Simulation summary

Crystal, Symmetry, System, Functional, Remark, Result
"indium gallium oxide (amorphous, 1 In per 1 Ga)", -, "O atom (bonded to 3 Ga; 2.43 Å from the defect) at interstitial H (charge +1; as a hydroxyl; nearest metals Ga at 2.5 Å, In at 2.6 Å, Ga at 2.6 Å, Ga at 2.7 Å and In at 2.8 Å)", r²SCAN, such values missed their lab check; a learned potential made the glass; includes a lasting rearrangement of the glass, electric quadrupole coupling constant C_Q of the O-17 nucleus 6.21 MHz; quadrupole asymmetry parameter η 0.33
amorphous In-Ga-Zn-O (In:Ga:Zn = 3:1:1), -, "O atom (bonded to 1 In and 2 Ga; to 2 In and 1 Ga without the defect; 3.62 Å from the defect) at an O vacancy with one H 2.2 Å away (charge -1; as H on metal; the missing O was bonded to 2 In and 1 Zn; the metals nearest to the vacant site are In at 1.6 Å, Zn at 1.7 Å, In at 2.4 Å, Ga at 3.3 Å and In at 3.5 Å)", LAK on r²SCAN geometries, "such values missed their lab check; a learned potential made the glass; it may ionize in a larger cell; metals trap two of the electrons, and in HSE06 such forms are almost never as stable as charge +1", electric quadrupole coupling constant C_Q of the O-17 nucleus 3.08 MHz
cleavage of TaI5* into TaI4* + I* on an Al3Ta(110) slab terminated by Al and pre-covered by 7.2 CH3 per nm², -, 1.4 nm² cell, harmonic transition-state theory on r²SCAN+rVV10//rev-vdW-DF2, "the same calculation in rev-vdW-DF2 missed its lab check on clean surfaces' barriers; the layer has a lower arrangement that the search missed; the layer rearranges into a higher form than its reference, and a lower one may exist; any barrier to entering the layer is left out; only an estimate, as no saddle converged; may be too fast, as any rise to the separated fragments isn't counted", "log10 of the probability of reaction per impinging gas molecule at 300 °C, provided the layer does not block it -0.5"
(110) surface of diamond covered with hydrogen except at the reaction site, -, "reaction H(g) + NH2* → NH* + H2(g) (abstraction by a radical) at a surface C atom, a neighbouring C bears H, 1.07 nm² cell", r²SCAN+rVV10, -, "change in activation energy on including ZPE, with the adsorbed state as the initial state -0.08 eV; ZPE correction to the transition state energy, referenced to the separated reactants -0.04 eV; zero-point energy correction to the adsorption energy before reaction 0.04 eV; ZPE contribution to the overall reaction energy, with reactants and products both at infinite separation -0.09 eV"
wz-ZnS with a cation-site Mg concentration of 4.17%, -, "stress-free, one quasi-random Zn46Mg2S48 cell, lowest unconstrained path found for polarization reversal in 48 formula units", r²SCAN, not checked against measurements, activation barrier for ferroelectric switching 77.3 meV per formula unit
"indium gallium oxide (amorphous, 1 In per 5 Ga)", -, "O atom (bonded to 1 In and 2 Ga; 3.39 Å from the defect) (the higher in coupling of 2 such) at interstitial H (charge -1; as a hydroxyl; nearest metals Ga at 2.6 Å, Ga at 2.6 Å, Ga at 2.7 Å, Ga at 2.8 Å and Ga at 3.0 Å)", r²SCAN, "such values missed their lab check; a learned potential made the glass; metals trap two of the electrons, and in HSE06 such forms are almost never as stable as charge +1; includes a lasting rearrangement of the glass", electric quadrupole coupling constant C_Q of the O-17 nucleus 4.40 MHz; quadrupole asymmetry parameter η 0.79
calcium fluoride (CaF2), Fm-3m, "Cd substituting for Ca, with the pure elements as reservoirs", rev-vdW-DF2 with HSE06 band edges, not checked against measurements, "defect formation energy at mid-gap 5.44 eV; energetically most favorable charge state, Fermi level halfway between VBM and CBM 0.00 e"
low-cristobalite SiO2(101) (single-silanol coverage: 4.9 nm⁻²), -, "band of the torsion of OH bonded to Si (one mode per cell) at the reacting site before the step O-HfBr3* + H → O-HfBr2* + HBr (earlier: HfBr4 binds at O-H and loses Br as HBr), 1.6 nm² cell", GGA-PBEsol, not checked against measurements, IR intensity per cell with the field normal to the surface 1.8 km/mol
sublimation Ti2(dmap)2(OiPr)6(s) → Ti2(dmap)2(OiPr)6(g), -, "molecular crystal, space group P-1, 2 formula units per primitive cell, hypothetical packing copied from the Zr analogue, an ordered model of a disordered crystal", r²SCAN-D4//rev-vdW-DF2, the same calculation in rev-vdW-DF2 missed its lab check on differences between like compounds; the molecule's bonding changes as it leaves the crystal, sublimation energy excluding zero-point and thermal contributions 119.8 kJ/mol; heat of sublimation at 298 K (approximated as static energy − 2RT) 114.9 kJ/mol; van der Waals (D4) contribution to the static-lattice sublimation energy 108.5 kJ/mol
dissociation of adsorbed TaNBr4 into adsorbed TaBr4 and adsorbed N on the N-terminated (10-11) surface of ε-TaN, -, -, harmonic transition-state theory on r²SCAN+rVV10//rev-vdW-DF2, "the same calculation in rev-vdW-DF2 missed its lab check on barriers; a lower path, on which other bonds change too, may exist", log10 k_fwd (s⁻¹) at 200 °C -15.0; log10 k_fwd (s⁻¹) at 300 °C -10.1; log10 k_fwd (s⁻¹) at 400 °C -6.7; base-10 logarithm of the per-site reverse rate constant in s⁻¹ at 300 °C and unit coverages -7.5
amorphous In-Ga-Zn-O (In:Ga:Zn = 1:1:2), -, "O atom (neighbours Zn at 2.00 Å (which has 4 O), Zn at 2.02 Å (4 O), Zn at 2.03 Å (4 O), In at 2.17 Å (6 O); 3.62 Å from the defect) at an O vacancy with one H 3.4 Å away (charge -1; as H on metal; the missing O was bonded to 1 Ga and 3 Zn; the metals nearest to the vacant site are Zn at 1.5 Å, Ga at 1.6 Å, Zn at 2.8 Å, Zn at 3.3 Å and Zn at 3.4 Å)", HSE06 on r²SCAN geometries, "such values missed their lab check; a learned potential made the glass; metals trap two of the electrons, and in HSE06 such forms are almost never as stable as charge +1", electric quadrupole coupling constant C_Q of the O-17 nucleus -1.34 MHz; quadrupole asymmetry parameter η 0.29
"c-HfO2 (111) slab in vacuum (Fm-3m, 5 cation layers)", -, with 2 × (O replaced by NH) on each face per 44 Å² cell, r²SCAN+rVV10, "not checked against measurements; the film left that phase as it relaxed, and what it became depends on the search", "area-normalized excess energy ΔE/2A (average of both faces, relative to the crystal and free NH3 and H2O at 0 K) 1.935 J/m²; ΔE vs. bulk m-phase (P21/c) and free NH3 and H2O at 0 K 734.3 meV per cation"
amorphous In2O3, -, "H atom (of a hydroxyl; nearest O at 0.975 and 2.05 Å; its O has In at 2.17 Å (which has 4 O), In at 2.19 Å (6 O)) at interstitial H (charge -1; as a hydroxyl; nearest metals In at 2.5 Å, In at 2.6 Å, In at 2.7 Å, In at 2.9 Å and In at 3.0 Å)", r²SCAN, "such values missed their lab check, which had only other elements; a learned potential made the glass; it may ionize in a larger cell; metals trap two of the electrons, and in HSE06 such forms are almost never as stable as charge +1", ²H quadrupole coupling C_Q (eQV_zz/h) 0.266 MHz; quadrupole asymmetry parameter η 0.04
"indium gallium oxide (amorphous, 1 In per 2 Ga)", -, "Ga atom (bonded to 4 O; 3.38 Å from the defect) at an O vacancy (charge 0; the missing O was bonded to 3 Ga; nearest metals Ga at 1.5 Å, Ga at 1.5 Å, Ga at 2.4 Å, Ga at 3.0 Å and Ga at 3.0 Å)", r²SCAN, not checked against measurements; a learned potential made the glass; with the core hole its sign may differ, Ga 1s BE shift (initial state only) vs. mean Ga BE of the defect-free film -0.07 eV; initial-state ΔBE(Ga 1s) vs. the same atom without the defect 0.12 eV
the gas-phase ligand exchange Zr(N(CH3)2)4 + Al(CH3)3 → Zr(N(CH3)2)3(CH3) + Al(N(CH3)2)(CH3)2, -, -, collision-limit rate theory on PBE0-D3(BJ)//ωB97X-D3(BJ), "not checked against measurements; no saddle was found, and the real rate may be far lower; the pair may be trapped as a complex", log10 of the upper-bound bimolecular rate constant in cm³/(molecule·s) at 100 °C (high-pressure limit) -11.0; log10 of the upper-bound bimolecular rate constant in cm³/(molecule·s) at 200 °C (high-pressure limit) -10.6; log10 of the upper-bound bimolecular rate constant in cm³/(molecule·s) at 300 °C (high-pressure limit) -10.3; log10 of the upper-bound bimolecular rate constant in cm³/(molecule·s) at 400 °C (high-pressure limit) -10.1
amorphous In-Ga-Zn-O (In:Ga:Zn = 2:1:3), -, "90 O atoms, defect-free, quenched sample 5", LAK on r²SCAN geometries, such values missed their lab check; a learned potential made the glass, mean absolute ¹⁷O quadrupolar coupling constant C_Q over all sites 2.98 MHz; magnitude of the ¹⁷O quadrupole coupling constant C_Q averaged over the 31 atoms with 3 metal nearest neighbors 4.23 MHz; magnitude of the ¹⁷O quadrupole coupling constant C_Q averaged over the 58 atoms with 4 metal nearest neighbors 2.35 MHz
"a-Si2N2O with coverages of 1.7 nm⁻² for NH2, 3.4 nm⁻² for OH and 3.4 nm⁻² for NH", -, "etch step (*O)Si(OH)3 + H2O(g) → *OH + Si(OH)4(g) (H2O breaking the last Si-O back bond, with a neighbouring group of the surface as the proton's relay; once the site has reacted with 2 H2O), at the Si that starts bonded to O at 1.62, O at 1.62, O at 1.63 and O at 1.63 Å, whose 1.62 Å bond breaks, 1.18 nm² cell", r²SCAN+rVV10, "its edge-sharing tetrahedra may be unusually reactive; one patch of a glass that a learned potential made; one site of one small amorphous model; the surface is metastable, as it has a lower form", "zero-point vibrational energy (ZPVE) correction to the reaction energy, with reactants and products at infinite separation -0.01 eV"
A-La2O3, -, "Y substituting for La next to Y substituting for La, charge -1, spin 1/2, about C1 symmetry, nucleus: La with 7 O at 2.31 to 2.77 Å, 6.65 Å from the atom with the most spin", DD-PBE0 on HSE06 geometries, the defect's images may have set the spin's place; the isotropic part lacks core polarization, ¹³⁹La isotropic hyperfine coupling constant 15.2 MHz; anisotropic HF constant b of ¹³⁹La (defined by A∥ = a + 2b) -0.28 MHz
amorphous Ga2O3, -, "O atom (bonded to 3 Ga at 1.89 to 1.97 Å), defect-free, quenched sample 7", r²SCAN with semicore states, such values missed their lab check; a learned potential made the glass, electric quadrupole coupling constant C_Q of the O-17 nucleus -5.94 MHz
initially clean buckled-dimer Si(100)-p(2×2) with 10.2 Cl atoms added per nm², -, "one impact of a neutral 15 eV Ar atom, incident along the normal, aimed at a point 0.1 Å from the highest Si atom, on a line that passes 1.85 Å from Cl 1.0 Å above the top and 0.10 Å from Si at the top, slab at 0 K, depths below the host's highest atom, negative above it", r²SCAN molecular dynamics, "one trajectory, not a mean", depth of the impinging particle after 1.3 fs of simulation time -4.22 Å; depth of the impinging particle after 8.9 fs of simulation time -3.57 Å; depth of the impinging particle after 16.7 fs of simulation time -2.92 Å; depth of the impinging particle after 24.9 fs of simulation time -2.28 Å; depth of the impinging particle after 35.9 fs of simulation time -1.69 Å; depth of the impinging particle after 38.4 fs of simulation time -1.62 Å
In_Hf near the a-HfO2/a-InGaZn4O7 interface, -, "2.0 Å into the amorphous HfO2 from interface 2, at a site bonded to 8 O, Fermi level at the VBM of amorphous InGaZn4O7, against tetragonal In and hcp Hf", r²SCAN, one site in one model; includes a wider rearrangement of the stack; not converged with the cell's size; not checked against measurements, E_form(q = 0) 7.40 eV
clean Ru(0001), -, "ordered monolayer of the carboxylic acid C7HF5O2 (R-COOH → RCOO* + ½ H2, R = pentafluorophenyl), 3.97 molecules per nm², 2 per cell", BEEF-vdW on rev-vdW-DF2 geometries, this kind of calculation missed its lab check; such changes were mostly too negative, WF shift vs. uncoated substrate 0.20 eV
"SiIOCH(CH2N(CH3)2)(CH3)* → dmap* + SiI* over NiSi(010), Ni/Si termination, axes b < a < c", -, dmap: 1-dimethylamino-2-propoxide, r²SCAN+rVV10//rev-vdW-DF2, the same calculation in rev-vdW-DF2 missed its lab check; the saddle has no imaginary mode on a rigid slab, "forward barrier Ea,fwd, referenced to the adsorbed reactant 0.14 eV"
"Ge(111), with one H on each top Ge atom", -, "etch step (*Ge)SiCl3 + HF(g) + H2O(g) → *GeH + H2O(g) + SiCl3F(g) (HF breaking the last Si-Ge back bond, with H2O as the proton's relay), 1.25 nm² cell", HSE06-D3(BJ)//r²SCAN+rVV10, not checked against measurements, combined adsorption energy E_ads of both molecules in the pre-reaction complex (negative if favourable) -0.75 eV; overall reaction energy (isolated reactants to isolated products) -0.46 eV; final-state energy relative to the separated reactants (products still adsorbed) -0.96 eV; energy required to desorb both gaseous products 0.50 eV